Computed values

amorphous oxide with a metal composition of In:Ga:Zn = 3:1:2, H atom (neighbours Zn at 1.67 Å (which has 3 O), In at 1.95 Å (5 O); nearest O at 2.77 and 2.81 Å) at an O vacancy holding one H (charge +1; as H on metal; the missing O was bonded to 2 In and 2 Zn; nearest metals Zn at 1.9 Å, In at 2.1 Å, In at 2.9 Å, Zn at 3.1 Å and Ga at 3.1 Å) / LAK on r2SCAN geometries (remark: such values missed their lab check, which had only other elements; a learned potential made the glass) / C_Q (e²qQ/h) of ²H: 0.059 MHz / asymmetry parameter η of the electric field gradient tensor: 0.36
glassy InGaZnO4, H atom (neighbours Zn at 1.72 Å (which has 3 O), In at 1.91 Å (4 O); nearest O at 2.50 and 2.55 Å) at an O vacancy holding two H (charge 0; as two H on metals; the missing O was bonded to 3 In and 1 Zn; nearest metals In at 1.8 Å, Zn at 2.0 Å, In at 2.2 Å, In at 2.6 Å and Ga at 3.5 Å) / LAK on r2SCAN geometries (remark: such values missed their lab check, which had only other elements; a learned potential made the glass; includes a lasting rearrangement of the glass; the sign means little, as η is near 1) / C_Q (e²qQ/h) of ²H: -0.037 MHz / asymmetry parameter η of the electric field gradient tensor: 0.96